Simulation summary

With r2SCAN+rVV10//rev-vdW-DF2, we obtain for the reaction IrCp(CO)2* + O* → Ir(CO)2* + cyclo[CH(O)CHCHCHCH]* on Ir(211) precovered with 7.7 O per nm² (slab cell with a surface area of 1.82 nm²) (remark: the same calculation in rev-vdW-DF2 missed its lab check on clean surfaces' barriers; an adsorbed state may be short-lived; a lower path, on which other bonds change too, may exist; only an estimate, as no saddle converged) an activation energy relative to the separately adsorbed reactants of 2.50 eV.

Calculations on the O*-assisted conversion of Rh(hfac)* to Rh(CF3C(O)CC(CF3)O)* + OH* on rhodium(100) (hfac: hexafluoroacetylacetonate) with optB88-vdW//rev-vdW-DF2 (remark: the same calculation in rev-vdW-DF2 missed its lab check; a bond is so stretched that an adsorbate may be little more than its pieces; the barrier may be too low, as DFT didn't follow the whole path) yield an activation energy relative to the separately adsorbed reactants of 1.26 eV.

Calculations on the reaction Hf(CH3)2Cp2* + H* → Hf(CH3)Cp2* + CH4* on Si-terminated HfSi(210) (axes b < c < a) with optB88-vdW//rev-vdW-DF2 (remark: the same calculation in rev-vdW-DF2 missed its lab check; the saddle is only one stage's, and another may be higher; DFT didn't follow the whole path) yield an activation energy relative to the separately adsorbed reactants of 1.58 eV.

Calculations on the conversion of adsorbed Al(CH3)3Cl and adsorbed NiCl into adsorbed Al(CH3)2Cl and adsorbed Ni(CH3)Cl on Al-terminated NiAl(100) with RPBE//rev-vdW-DF2 (remark: a bond is so stretched that an adsorbate may be little more than its pieces; the saddle has no imaginary mode on a rigid slab; close to its periodic image, so may depend on the cell's size) yield an activation energy relative to the separately adsorbed reactants of 0.84 eV.

Calculations on reaction of adsorbed Co(tmeda)Cl2 with adsorbed SiH3 to give adsorbed Co(tmeda)Cl and adsorbed SiH3Cl on Co/Si-terminated CoSi2(110) (tmeda: tetramethylethylenediamine) with optB88-vdW//rev-vdW-DF2 (remark: the same calculation in rev-vdW-DF2 missed its lab check; only an estimate, as no saddle converged; further bonds break past the saddle) yield an activation energy relative to the separately adsorbed reactants of 0.63 eV.

Calculations on AlF + H → Al + HF (all species adsorbed on Al-terminated Ni2Al3(10-11)) with optB88-vdW//rev-vdW-DF2 (remark: the same calculation in rev-vdW-DF2 missed its lab check; a lower path, on which other bonds change too, may exist) yield an activation energy relative to the separately adsorbed reactants of 2.70 eV.

Calculations on the reaction MoF6* + Al* → MoF5* + AlF* on Mo(110) precovered with 14.3 Al per nm² (1.12 nm² cell) with r2SCAN+rVV10//rev-vdW-DF2 (remark: the same calculation in rev-vdW-DF2 missed its lab check on clean surfaces' barriers; an adsorbed state may be short-lived; the path may rise further; only an estimate, as no saddle converged) yield an activation energy relative to the separately adsorbed reactants of 0.46 eV.

Calculations on the reaction Al(CH3CH(CH2)CH3)2* + ZrCpCl3* → Al(CH3CH(CH2)CH3)2Cl* + ZrCpCl2* on Al-terminated D023-ZrAl3(110) with rev-vdW-DF2 (remark: this method missed its lab check; only an estimate, as no saddle converged) yield an activation energy relative to the separately adsorbed reactants of 0.31 eV.

Calculations on the reaction Ru(chd)(CO)3* + O* → Ru(cyclo[CH2CHCHCHCHCH])(CO)3* + OH* on Ru(10-15) (chd: 1,3-cyclohexadiene) with rev-vdW-DF2 (remark: this method missed its lab check; the barrier may be far too high, as the path may not begin at the reactant's lowest pose) yield an activation energy relative to the separately adsorbed reactants of 1.74 eV.

With optB88-vdW//rev-vdW-DF2, we obtain for the conversion of adsorbed MoI4 and adsorbed SiH3 into adsorbed MoI3 and adsorbed SiH3I on Si-terminated Mo5Si3(110) (remark: the same calculation in rev-vdW-DF2 missed its lab check; only an estimate, as no saddle converged) an activation energy relative to the separately adsorbed reactants of 1.02 eV.

Calculations on the reaction Ti(N(CH3)2)2Cl2* + H* → Ti(N(CH3)2)Cl2* + HN(CH3)2* on Si-terminated C54-TiSi2(111) precovered with 13.9 H per nm² (slab cell with a surface area of 1.36 nm²) with r2SCAN+rVV10//rev-vdW-DF2 (remark: the same calculation in rev-vdW-DF2 missed its lab check on clean surfaces' barriers; the surface itself rearranges; the layer rearranges into a higher form than its reference, and a lower one may exist; may include a further rebuilding of the surface; the barrier may be too low, as DFT didn't follow the whole path; DFT didn't follow the whole path) yield an activation energy relative to the separately adsorbed reactants of 1.39 eV.

Calculations on the reaction Cu(P(CH3)3)(Cp)* + H* → Cu(P(CH3)3)* + CpH* on Cu(111) with r2SCAN+rVV10//rev-vdW-DF2 (remark: the same calculation in rev-vdW-DF2 missed its lab check; only an estimate, as no saddle converged) yield an activation energy relative to the separately adsorbed reactants of 0.81 eV.